Calculated properties

[PBE] PbFeHf (#189) (remark: doubtful: it includes the strain energy of another functional's geometry): E_f = 0.19 eV/atom